compound & symmetry & functional & result \\
\hline
monoclinic C$_{15}$H$_{12}$Br$_{2}$O & Cc & r2SCAN+rVV10 & band gap pressure coefficient -67.3 meV/GPa; calculated change in band gap per unit volumetric strain 0.76 eV; calculated direct-gap volume deformation potential a$_{V}$ 0.55 eV; bulk modulus −V(∂P/∂V) 11.3 GPa \\
orthorhombic BaSrSi & Pnma & r2SCAN & band gap pressure coefficient -30.7 meV/GPa; calculated change in band gap per unit volumetric strain 0.73 eV; calculated direct-gap volume deformation potential a$_{V}$ 0.73 eV; bulk modulus −V(∂P/∂V) 23.7 GPa \\
monoclinic CrI$_{2}$ (chromium diiodide) & C2/m & r2SCAN+U+rVV10 & band gap pressure coefficient -151 meV/GPa; calculated change in band gap per unit volumetric strain 2.34 eV; calculated direct-gap volume deformation potential a$_{V}$ 1.91 eV; relative change in magnetic moment per unit volumetric strain, (dM/M)/(dV/V) 0.09; bulk modulus −V(∂P/∂V) 15.5 GPa \\
cubic Ag$_{3}$AuSeS & I2$_{1}$3 & r2SCAN & band gap pressure coefficient 30.4 meV/GPa; calculated change in band gap per unit volumetric strain -1.82 eV; calculated direct-gap volume deformation potential a$_{V}$ -1.82 eV; bulk modulus −V(∂P/∂V) 59.9 GPa \\
C13H12O2 & P-1 & r2SCAN+rVV10 & band gap pressure coefficient -165 meV/GPa; calculated change in band gap per unit volumetric strain 2.09 eV; calculated direct-gap volume deformation potential a$_{V}$ 2.02 eV; bulk modulus −V(∂P/∂V) 12.6 GPa \\
monoclinic C$_{5}$H$_{6}$OS$_{2}$ & P2$_{1}$/c & r2SCAN+rVV10 & band gap pressure coefficient -122 meV/GPa; calculated change in band gap per unit volumetric strain 1.37 eV; calculated direct-gap volume deformation potential a$_{V}$ 1.06 eV; bulk modulus −V(∂P/∂V) 11.2 GPa \\
tetragonal Sr$_{2}$CuFeO$_{3}$S & P4/nmm & r2SCAN & band gap pressure coefficient 43.1 meV/GPa; calculated change in band gap per unit volumetric strain -4.33 eV; calculated direct-gap volume deformation potential a$_{V}$ -4.33 eV; relative change in magnetic moment per unit volumetric strain, (dM/M)/(dV/V) 0.16; bulk modulus −V(∂P/∂V) 100 GPa \\
monoclinic Rb$_{2}$TiSi$_{6}$O$_{15}$ & Cc & r2SCAN & band gap pressure coefficient 73.6 meV/GPa; calculated change in band gap per unit volumetric strain -2.94 eV; calculated direct-gap volume deformation potential a$_{V}$ -2.94 eV; bulk modulus −V(∂P/∂V) 40.0 GPa \\